{"formula": "indium(III) nitride", "case": "-3% biaxial strain in the (10-10) plane", "xc": "PET-OMat-S (machine-learned potential)", "total energy per atom referenced to zero strain [meV/atom]": 19.39, "mean in-plane normal stress in the tension-positive convention [GPa]": -6.454}
{"formula": "alpha-silicon nitride", "case": "-1% biaxial strain in the (11-20) plane", "xc": "GFN1-xTB (tight binding)", "total energy per atom referenced to zero strain [meV/atom]": 2.430, "mean in-plane normal stress in the tension-positive convention [GPa]": -3.470}
{"formula": "In2Ga2Se3Te", "case": "sheet, +3% biaxial strain in its plane", "xc": "DFT (PBEsol)", "total energy per atom referenced to zero strain [meV/atom]": 11.14}
{"formula": "hafnium tungsten nitride (HfWN2)", "sg": "P-6m2", "case": "+3% uniaxial strain along [1-100]", "xc": "PET-OMat-S (machine-learned potential)", "total energy per atom referenced to zero strain [meV/atom]": 7.078, "axial stress under uniaxial loading (tensile positive) [GPa]": 6.944}
{"formula": "intermetallic TiNiAl", "sg": "Amm2", "case": "+1% uniaxial strain along [010]", "xc": "MEAM (force field)", "total energy per atom referenced to zero strain [meV/atom]": 0.602, "axial stress under uniaxial loading (tensile positive) [GPa]": 1.348}
{"formula": "barium cobalt bismuth oxide (BaCo2Bi2O)", "sg": "P4/mmm", "case": "-2.25% biaxial strain in the (001) plane, other dimensions held", "xc": "MACE-MPA-0 (machine-learned potential)", "total energy per atom referenced to zero strain [meV/atom]": 10.88, "mean in-plane normal stress in the tension-positive convention [GPa]": -3.233}
{"formula": "ZnCd2SeTe2", "sg": "Imm2", "case": "+2.25% shear strain between [010] and [001]", "xc": "Stillinger-Weber (force field)", "total energy per atom referenced to zero strain [meV/atom]": 1.363, "shearing stress [GPa]": 0.651}
{"formula": "NiCu2Al", "sg": "Cmmm", "case": "+3% biaxial strain in the (010) plane", "xc": "PET-OMat-S (machine-learned potential)", "total energy per atom referenced to zero strain [meV/atom]": 1.236, "mean in-plane normal stress in the tension-positive convention [GPa]": 0.187}
{"formula": "lithium niobium osmium oxide (Li2NbOsO6)", "sg": "R3", "case": "-0.8% biaxial strain in the (0001) plane", "xc": "SevenNet-0 (machine-learned potential)", "total energy per atom referenced to zero strain [meV/atom]": 0.712, "mean in-plane normal stress in the tension-positive convention [GPa]": -1.332}
{"formula": "gallium aluminum nitride (Ga3AlN4)", "sg": "Cm", "case": "+2.4% uniaxial strain along [001], other dimensions held", "xc": "DFT (PBEsol)", "total energy per atom referenced to zero strain [meV/atom]": 6.716, "axial stress under uniaxial loading (tensile positive) [GPa]": 8.132}
{"formula": "Hf2N2O", "sg": "Cm", "case": "+6.75% shear strain between [010] and [100]", "xc": "DFT (PBEsol)", "total energy per atom referenced to zero strain [meV/atom]": 23.99, "shearing stress [GPa]": 9.709}
{"formula": "magnesium tin cadmium sulfide (MgSn2Cd2S5)", "sg": "Imm2", "case": "+1.6% biaxial strain in the (010) plane, other dimensions held", "xc": "PET-OMat-S (machine-learned potential)", "total energy per atom referenced to zero strain [meV/atom]": 4.918, "mean in-plane normal stress in the tension-positive convention [GPa]": 2.132}